CuAl2-type Zr$_2$Ni, +1% biaxial strain in the (001) plane by DFT-PBEsol -> computed band gap 0.00 eV [measured: unstrained Zr2Ni (I4/mcm): band gap = 0 eV (a metal, no gap)]
Cu2NiPbS4 (space group I-4), -0.8% uniaxial strain along [001] by revTPSS -> density of states within about 0.2 eV of the Fermi level 0.623 states/eV per atom
tetradymite-type Sb$_2$SeTe$_2$ (space group #166), -1.5% uniaxial strain along [11-20] by DFT (LDA) -> energy relative to the unstrained cell 1.447 meV/atom, uniaxial stress, positive in tension -1.032 GPa
GaScAl$_2$O$_6$ (space group #121) by DFT-PBEsol -> energy of formation -2.63 eV per atom